* F-43m InP(110)/Amm2 BaTiO3(010): r2SCAN+rVV10 with HSE06 band edges valence band offset of InP with respect to BaTiO3 3.05 eV, conduction band offset of InP with respect to BaTiO3 0.917 eV
* P21/c SrBiO3(10-1) on F-43m AlSb(110): r2SCAN+rVV10 with HSE06 band edges valence band offset of SrBiO3 with respect to AlSb -0.982 eV, conduction band offset of SrBiO3 with respect to AlSb -1.45 eV
* P-3m1 MgBr2(0001)/R-3m RbLaSe2(10-14), lattice match 2: r2SCAN+rVV10 with HSE06 band edges valence band offset of MgBr2 with respect to RbLaSe2 -3.06 eV, conduction band offset of MgBr2 with respect to RbLaSe2 -0.467 eV
* Fm-3m PbS(100)/I4/mmm Ba2SnO4(001): r2SCAN+rVV10 with HSE06 band edges valence band offset of PbS with respect to Ba2SnO4 2.55 eV, conduction band offset of PbS with respect to Ba2SnO4 -1.43 eV
* Pmn21 Cu3PSe4(010)/Fd-3m Si(111): r2SCAN+rVV10 with HSE06 band edges valence band offset of Cu3PSe4 with respect to Si -0.0350 eV, conduction band offset of Cu3PSe4 with respect to Si -0.0791 eV
* Pnma Sr2Sn(001)/Pnma Sr2Si(001): r2SCAN+rVV10 with HSE06 band edges valence band offset of Sr2Sn with respect to Sr2Si 0.419 eV, conduction band offset of Sr2Sn with respect to Sr2Si 0.154 eV
* Pnma InSbS3(001)/Fm-3m Na2S(111): r2SCAN+rVV10 with HSE06 band edges valence band offset of InSbS3 with respect to Na2S -0.234 eV, conduction band offset of InSbS3 with respect to Na2S -1.67 eV
* Pmn21 Cu2HgSiS4(010)/P63mc ZnS(10-10) [4H polytype]: r2SCAN+rVV10 with HSE06 band edges valence band offset of Cu2HgSiS4 with respect to ZnS 0.617 eV, conduction band offset of Cu2HgSiS4 with respect to ZnS -1.18 eV
* P-3m1 SrZn2As2(10-11) on I4/mmm Ba4Sb2O(101): r2SCAN+rVV10 with HSE06 band edges valence band offset of SrZn2As2 with respect to Ba4Sb2O 0.0431 eV, conduction band offset of SrZn2As2 with respect to Ba4Sb2O 0.175 eV
* R-3m SrCN2(01-12) on Fd-3m MgSc2S4(110): r2SCAN+rVV10 with HSE06 band edges valence band offset of SrCN2 with respect to MgSc2S4 0.502 eV, conduction band offset of SrCN2 with respect to MgSc2S4 2.30 eV
* Immm LiC(101) on I4/mmm Rb2HgO2(101), fit 2: r2SCAN+rVV10 with HSE06 band edges valence band offset of LiC with respect to Rb2HgO2 -1.13 eV, conduction band offset of LiC with respect to Rb2HgO2 0.125 eV
* I4/mmm Sm2O2Te(103) on I-42d CuGaSe2(101): r2SCAN+rVV10 with HSE06 band edges (remark: 4f levels left out) valence band offset of Sm2O2Te with respect to CuGaSe2 0.363 eV, conduction band offset of Sm2O2Te with respect to CuGaSe2 1.02 eV
* Ibam SiS2(110)/P21/c NdPO4(011): r2SCAN+rVV10 with HSE06 band edges (remark: 4f levels left out) valence band offset of SiS2 with respect to NdPO4 1.26 eV, conduction band offset of SiS2 with respect to NdPO4 -2.38 eV
* Cmcm InVO4(010)/P42/mnm TiO2(110): r2SCAN+rVV10 with HSE06 band edges valence band offset of InVO4 with respect to TiO2 -2.47 eV, conduction band offset of InVO4 with respect to TiO2 -1.20 eV
* F-43m GaSb(110)/F-43m ScPtSb(110): r2SCAN+rVV10 with HSE06 band edges valence band offset of GaSb with respect to ScPtSb -0.600 eV, conduction band offset of GaSb with respect to ScPtSb -0.762 eV
* R3m ZrCl2(0001)/R-3m YOF(0001): r2SCAN+rVV10 with HSE06 band edges valence band offset of ZrCl2 with respect to YOF 3.35 eV, conduction band offset of ZrCl2 with respect to YOF -1.94 eV